First-principles data

Q: What does rev-vdW-DF2//r2SCAN+rVV10 give for the reaction [C2H3O2]* + HfCpCl3 → Cl* + [C2H3O2]Hf(C5H5)Cl2* (HfCpCl3 = trichloro(cyclopentadienyl)hafnium) at a full inhibitor layer of acetic acid (bound by AcOH + OH* → C2H3O2* + H2O; 6.7 per nm²), less one molecule per cell, on OH-terminated amorphous HfO$_{2}$ (6.7 OH nm⁻²) (1.19 nm² supercell) (remark: not checked against measurements; one patch of a glass that a learned potential made; other bonds change too)?
A: The final-state energy with products adsorbed, relative to reactants at infinite separation is -0.04 eV.

Task: estimate the r2SCAN+rVV10 result for H2 adsorbed on Si(100)-(2×1), with one H on each dimer atom, carrying the product of RuO4 → RuO3* + O* (with further changes of bonds, opening one of the surface's Si-Si bonds, with one of its O inserted into a bond of the surface) (1.18 nm² supercell) (remark: the precursor's own reaction is doubtful; the reference surface relaxed to a lower form).
Answer: adsorption-induced change in cell dipole moment, positive with the positive end outward 0.00 e Å, ΔE$_{ZPE}$ of adsorption 0.05 eV and entropy change on adsorption (harmonic approximation, 250 °C, 1 bar) -68 J/(mol K)

Q: What does r2SCAN+rVV10 give for the reaction SiH2(NEt2)2 → SiH2(NEt2)* + NEt2* (SiH2(NEt2)2 = bis(diethylamino)silane) at a full inhibitor layer of aniline (bound by aniline → C6H6N* + ½ H2; 2.7 per nm²) on W(110) (clean surface) (1.48 nm² supercell) (remark: the inhibitors move aside, over an unknown barrier)?
A: The reacting Si-N distance at the transition state is 2.87 Å, the reacting Si-W distance at the transition state is 2.50 Å and the reacting N-W distance at the transition state is 2.27 Å.

Task: estimate the transition-state theory on r2SCAN+rVV10 result for H2 adsorbed on AlN(0001), with NH2 on three in four of the top Al atoms and NH3 on the rest, carrying the product of N-H* + MoOCl4 → N-MoOCl3* + HCl (1.00 nm² cell) (remark: not checked against measurements; the polar slab has an unscreened field; the precursor's own reaction is doubtful).
Answer: Arrhenius activation energy of molecular desorption at 250 °C 0.01 eV